Computed values

hexagonal CuScO2 (11-20) with a cubic ZnSe (110) overlayer, lattice match 3 | r²SCAN+rVV10 with HSE06 band edges | valence band offset Ev(ZnSe) − Ev(CuScO2): 0.265 eV | conduction band offset Ec(ZnSe) − Ec(CuScO2): -1.05 eV
tetragonal Mn2Au (110)/orthorhombic SiS2 (010) interface | r²SCAN+rVV10 with HSE06 band edges (remark: this method failed a lab check: a barrier's change between two metals on one substrate) | Schottky barrier Φn: 1.26 eV | Schottky barrier Φp: 2.61 eV